We ran RPBE//r²SCAN+rVV10 on the reaction SiMe3(NMe2) → SiMe3* + NMe2* (dissociative adsorption) on clean (111) surface of Ir (1.02 nm² slab cell) (remark: not checked against measurements; a structure isn't fully relaxed) and found that its adsorption energy before reaction (negative if bound) is 0.68 eV and its reaction energy (from the separated reactants to the product) is 0.89 eV.
We ran LAK on r²SCAN geometries on a Ga atom (bonded to 4 O; 3.31 Å from the defect) at an O vacancy (charge +2; the missing O was bonded to 3 Ga; nearest metals Ga at 1.6 Å, Ga at 2.3 Å, Ga at 3.0 Å, Ga at 3.2 Å and Ga at 3.3 Å) in amorphous 1:4:1 indium-gallium-zinc oxide (remark: such values missed their lab check; a learned potential made the glass; includes a lasting rearrangement of the glass) and found that its quadrupole coupling C_Q of ⁷¹Ga is 24.0 MHz.
We ran r²SCAN+rVV10 on bilayer WSSe along the AbA BcB → AbA CaC sliding path (bottom layer Se-W-S, top layer S-W-Se, read upward) (ε_biaxial = +2%, registry given bottom first, anions in caps) (remark: this method missed its lab check) and found that its width of a shear domain wall (Frenkel-Kontorova model) is 4.03 nm.
We ran G0W0@ωB97X-D3(BJ)//ωB97X-D3(BJ) on gaseous Co(MeCp)(chd) (name: (1,3-cyclohexadiene)(methylcyclopentadienyl)cobalt) (remark: not checked against measurements) and found that its binding energy of occupied level 13 (counted from the highest, with levels of like energy grouped) is 13.5 eV, its binding energy of occupied level 14 (counted from the highest, with levels of like energy grouped) is 13.7 eV, its binding energy of occupied level 15 (counted from the highest, with levels of like energy grouped) is 14.3 eV, its binding energy of occupied level 16 (counted from the highest, with levels of like energy grouped) is 14.6 eV, its binding energy of occupied level 17 (counted from the highest, with levels of like energy grouped) is 15.2 eV and its binding energy of occupied level 18 (counted from the highest, with levels of like energy grouped) is 16.1 eV.
We ran optB88-vdW//rev-vdW-DF2 on the reaction Sc(N(CH3)2)2* + H* → Sc(N(CH3)2)* + HN(CH3)2* on Sc/Si-terminated ScSi(010) (axes c < a < b) (remark: the same calculation in rev-vdW-DF2 missed its lab check; the saddle is only one stage's, and another may be higher; a lower minimum lies just before the saddle; DFT didn't follow the whole path) and found that its activation barrier from the separately adsorbed reactants is 1.69 eV.
When the reaction O-SiH(OH)2* + H2O → O-Si(OH)3* + H2 (co-reactant's ligand exchange; following O-H* + SiH(NMe2)3 → O-SiH(NMe2)2* + HNMe2 and then O-SiH(NMe2)2* + H2O → O-SiH(NMe2)(OH)* + HNMe2 and then O-SiH(NMe2)(OH)* + H2O → O-SiH(OH)2* + HNMe2; the grafted Si is bonded to one O of the surface) on hydroxylated α-cristobalite SiO₂(101) (single silanols, 4.9 OH/nm²) (periodic cell with a 1.63 nm² cross section) is calculated with RPBE//r²SCAN+rVV10 (remark: not checked against measurements), the adsorption energy before reaction (negative if bound) is -0.40 eV, the reaction energy (from the separated reactants to the separated products) is -0.72 eV, the reaction energy (from the separated reactants to the separated products, at the best site found) is -0.80 eV, the reaction energy (from the separated reactants to the adsorbed products, before desorption) is -0.69 eV and the desorption energy of the gaseous product is -0.03 eV.
When the recoil ejection of Al from the surface of (111) surface of aluminum, initially bare, with 4.8 oxygen atoms added per square nanometer (kick along the outward normal to Al, 8 Al-Al and 2 Al-O bonds to the surface, 0.70 Å below the highest atom, 0.83 nm² cell at 0 K, one trajectory at 6.754 eV recoil) is calculated with r²SCAN molecular dynamics, the greatest force pulling the Al back is 2.13 eV/Å, the rise of the Al at the greatest force is 2.14 Å, the angle of its flight from the normal (as the Al comes clear) is 26 degrees, the kinetic energy of its lateral motion (as the Al comes clear) is 0.10 eV, the kinetic energy of the slab (as the Al comes clear) is 0.54 eV and the largest displacement in the slab (as the Al comes clear) is 0.89 Å.
We ran optB88-vdW on rev-vdW-DF2 geometries on an ordered monolayer of the phosphonic acid C6H6F9O3P (R-PO(OH)2 → RPO3H* + ½ H2, R = 1H,1H,2H,2H-perfluorohexyl) on (110) face of bare tantalum (Γ = 3.72 molecules nm⁻², 2/cell) (remark: not checked against measurements) and found that its reaction energy per molecule (from the uncoated surface and the gas, negative if favourable) is -3.80 eV.